r2SCAN + Landauer transport predicts that Mn on the Al site at the Σ11 (113)[11̄0] symmetric tilt GB in L1_2 Al₃Sc (areal solute density 1.81 atoms/nm²) (remark: this method missed its lab check on pure metals' clean boundaries; the functionals differ widely on the added resistance; what a magnetic solute adds depends strongly on the functional; may not be converged) has a RA of the spin-up channel alone of 3.23 fΩ m² and a specific resistance for spin-down electrons of 3.00 fΩ m².
PBEsol + Landauer transport gives the (437̄4) twin boundary of TaN with the WC structure (remark: the same calculation in r2SCAN missed its lab check on pure metals' clean boundaries; a lower structure may exist; sensitive to the cell, as the crystal has few channels; its magnetic state is unsure) a RA of the spin-up channel alone of 49.4 fΩ m² and a specific resistance for spin-down electrons of 49.4 fΩ m².
PBEsol + Landauer transport gives the Co-doped Σ3 (111)[11̄0] coherent twin grain boundary of fcc Rh (substituted for Rh, areal solute concentration 3.2 atoms/nm²) (remark: the same calculation in r2SCAN missed its lab check on pure metals' clean boundaries; what a magnetic solute adds depends strongly on the functional; may not be converged) a RA of the spin-up channel alone of 0.389 fΩ m² and a specific resistance for spin-down electrons of 0.272 fΩ m².
PBEsol + Landauer transport gives Co at the grain boundary of a Σ3 (112)[11̄0] symmetric tilt bicrystal of fcc Cu (substituted for Cu, areal solute concentration 3.19 atoms/nm²) (remark: the same calculation in r2SCAN missed its lab check on pure metals' clean boundaries; the solute hardly binds there; the solute's site lies off the boundary plane; the functionals differ widely on the added resistance; what a magnetic solute adds depends strongly on the functional; may not be converged) a RA of the spin-up channel alone of 0.250 fΩ m² and a specific resistance for spin-down electrons of 1.51 fΩ m².
PBEsol + Landauer transport gives a symmetric Σ7 (321)[1̄11] tilt grain boundary in NiAl (CsCl structure) decorated with Co on Ni sites (areal solute density 3.26 atoms/nm²) (remark: the same calculation in r2SCAN missed its lab check on pure metals' clean boundaries; what a magnetic solute adds depends strongly on the functional; the functionals differ on the solute's moment; may not be converged; its magnetic state is unsure) a RA of the spin-up channel alone of 1.83 fΩ m² and a specific resistance for spin-down electrons of 1.83 fΩ m².
r2SCAN + Landauer transport predicts that the O-decorated interface (7 O/nm²) between two C40 VSi₂(0001) crystals (stacking from bottom to top, close-packed rows parallel) (remark: this method missed its lab check on sharp joins of pure metals; an idealized interface; its magnetic state is unsure; a lower structure may exist) has a RA of the spin-up channel alone of 7.56 fΩ m² and a specific resistance for spin-down electrons of 6.77 fΩ m².
PBEsol + Landauer transport predicts that Mn guest atoms at the symmetric (202̄1)[12̄10] tilt boundary of hcp Ru (substituted for Ru, areal solute concentration 1.39 atoms/nm²) (remark: the same calculation in r2SCAN missed its lab check on pure metals' clean boundaries; what a magnetic solute adds depends strongly on the functional; may not be converged) has a RA of the spin-up channel alone of 1.01 fΩ m² and a specific resistance for spin-down electrons of 1.11 fΩ m².